crystal & space group & functional & ΔH$_f$ [eV per atom] \\
\hline
NaTl2CrO4 & Imm2 & r2SCAN+U & -1.50 \\
In$_4$Ce & Imma & GGA-PBE & -0.30 \\
OsCrFeLiO$_6$ & R3 & r²SCAN & -1.72 \\
Mg$_2$PbI$_6$ & P-31m & HSE06+D3 & -1.02 \\
La$_3$BN$_4$ & Cmc2$_1$ & r2SCANh & -1.57 \\
RbNiSe$_2$H & P2$_1$/m & r²SCAN & -0.57 \\
CsKAu2Cl6 & I-4m2 & r2SCAN+rVV10 & -1.26 \\
BiLaBa$_2$O$_6$ & R-3 & r2SCANh & -2.59 \\
Ti$_2$BS & R-3m & r²SCAN & -1.16 \\
AlCuTi & Amm2 & r²SCAN & -0.34 \\
Ba$_3$SiO$_4$Te & P1 & GGA-PBE & -2.62 \\
Sn$_3$Th$_5$B & P6$_3$/mcm & r²SCAN & -0.60 \\
TaCuF$_6$ & I4/m & r²SCAN & -2.90 \\
Ba4P2Te & R-3m & r2SCAN+rVV10 & -1.46 \\
TlBeCl3 & Pnma & r²SCAN & -1.45 \\
Gd2Mg2W3O14 & C2 & r2SCAN+U & -2.81 \\